Computed values

r2SCAN+rVV10 run on amorphous N40Si35H25 at 2.062 g/cm³ (remark: a learned potential made the glass) finished: elastic modulus = 94.1 GPa, bond length averaged over all bonds = 1.755 Å, per-atom formation energy = -0.748 eV atom⁻¹, calculated pressure = -2.0 GPa
r2SCAN+rVV10 run on Si0.74N0.17O0.09 glass (mass density 2.383 g cm⁻³) (remark: a learned potential made the glass) finished: elastic modulus = 124 GPa, ⟨CN⟩ = 3.62, bond length averaged over all bonds = 2.127 Å, per-atom formation energy = -0.462 eV atom⁻¹, calculated pressure = -1.5 GPa